Substitutional Ni in Zr in #194 was studied in DFT-r2SCAN (remark: not checked against measurements), where its solution energy (against bulk Ni) equals 0.75 eV.

Within r2SCAN+rVV10, one N2 molecule in hydrogenated amorphous silicon, with 10% H (modelled as H12Si108) (at one cell's lowest site, centred 2.61 Å from the nearest atom of the undisturbed glass, closest contact N to H 2.57 Å) (remark: not checked against measurements; a learned potential made the glass; for the intact gas, which may also react with the glass) is found to have a solution energy (from the free gas, negative if bound) of -0.26 eV and a zero-point correction to the solution energy of 0.03 eV.

Within RPBE on r2SCAN geometries, a single interstitial Na atom in a-W2N (largest-void insertion with ionic relaxation, mean of the per-site values) (remark: not checked against measurements; a learned potential made the glass) is found to have a solution energy (against bulk Na) of 1.09 eV.

an extra Sn atom in amorphous SiO2 (charge +2, Fermi level at mid-gap, mean over cells' lowest sites) was studied in r2SCAN+rVV10 on r2SCAN geometries (remark: not checked against measurements; a learned potential made the glass), where its solution energy (against bulk Sn) equals 2.59 eV and its solution energy (against a free Sn atom) equals -0.80 eV.

An Au substitutional on Ni in NiAl in #221 (element-rich limits at μi = μi(pure element) or where a vacancy formation energy reaches zero, other compounds neglected) was studied in RPBE on r2SCAN geometries (remark: not checked against measurements), where its solution energy (Ni-rich, Au from bulk Au) equals 1.04 eV and its solution energy (Al-rich, Au from bulk Au) equals 0.00 eV.

a single interstitial Ag atom in a-W4N (largest-void insertion with ionic relaxation, mean of the per-site values) was studied in RPBE on r2SCAN geometries (remark: not checked against measurements; a learned potential made the glass; the glass settled further at some sites), where its solution energy (against bulk Ag) equals 1.83 eV.

a single Mg interstitial in amorphous sp² BN (total charge +2, EF halfway between the band edges, sample mean over cells with the metal at each cell's lowest-energy site) was studied in PBEsol on r2SCAN geometries (remark: not checked against measurements; the glass is a bond-switching model; the glass settled further in some cells), where its solution energy (against bulk Mg) equals -0.24 eV and its solution energy (against a free Mg atom) equals -1.96 eV.

Within PBEsol on r2SCAN geometries, an Al substitutional on O in IrO2 in #136 (remark: not checked against measurements) is found to have a solution energy (against bulk Al and O2) of 2.55 eV.

A Cl interstitial in Pt in #225 (energetically preferred site, Cl with 4 neighboring Pt, referenced to Cl2 gas) was studied in r2SCAN+rVV10 on rescaled r2SCAN geometries (remark: not checked against measurements; run without spin, though r2SCAN would give the crystal moments; the small cell strains the interstitial, raising its energy), where its solution energy (without zero-point energy) equals 5.25 eV and its solution energy (with zero-point energy from r2SCAN) equals 5.31 eV.

Within r2SCAN+rVV10 on rescaled r2SCAN geometries, the O–vacancy complex in W in #223 (the lowest of the inequivalent W sites, O next to 4 W, including the vacancy's formation, O taken from H2O with release of H2) (remark: not checked against measurements) is found to have a solution energy (without zero-point energy) of 4.16 eV and a solution energy (with zero-point energy from r2SCAN) of 3.93 eV.

One NO molecule in a-C:H network whose H atomic fraction is 36% (represented by C96H54) (lowest-energy site in one cell, centered 2.57 Å from the nearest atom of the pristine glass, shortest contact O–H 2.45 Å) was studied in r2SCAN on r2SCAN+rVV10 geometries (remark: not checked against measurements; the glass is a bond-switching model; the search can miss sites where the gas takes an electron or reacts), where its solution energy (from the free gas, negative if bound) equals -0.20 eV.

a single interstitial La atom in a-Si3N4 (total charge +1, EF halfway between the band edges, sample mean over cells with the metal at each cell's lowest-energy site) was studied in HSE06 on r2SCAN geometries (remark: not checked against measurements; a learned potential made the glass; the guest binds to a flaw of the glass in some cells), where its solution energy (against a free La atom) equals -6.12 eV.

Within r2SCAN+rVV10 on r2SCAN geometries, an extra Co atom in porous organosilicate glass (SiCOH) with two methyl groups to three Si (charge +2, Fermi level at mid-gap, mean over cells' lowest sites) (remark: not checked against measurements; the glass is a bond-switching model) is found to have a solution energy (against bulk Co) of 4.60 eV and a solution energy (against a free Co atom) of -0.29 eV.

Within RPBE on r2SCAN geometries, a Li substitutional on Si in WSi2 in #139 (element-rich limits at μi = μi(pure element) or where a vacancy formation energy reaches zero, other compounds neglected) (remark: not checked against measurements; may not be converged with the cell's size) is found to have a solution energy (W-rich, Li from bulk Li) of 0.17 eV and a solution energy (Si-rich, Li from bulk Li) of 0.63 eV.

Interstitial Cl in Ni3Al in Pm-3m (most stable site, Cl next to 6 Ni, Cl taken from HCl with release of H2) was studied in DFT-r2SCAN (remark: not checked against measurements; run without spin, though r2SCAN would give the crystal moments; the small cell strains the interstitial, raising its energy), where its solution energy (without zero-point energy) equals 5.09 eV and its solution energy (with zero-point energy) equals 5.11 eV.

a single interstitial Ru atom in a-Si4O5N2 (total charge +1, EF halfway between the band edges, sample mean over cells with the metal at each cell's lowest-energy site) was studied in PBEsol on r2SCAN geometries (remark: not checked against measurements; a learned potential made the glass), where its solution energy (against bulk Ru) equals 4.36 eV and its solution energy (against a free Ru atom) equals -3.40 eV.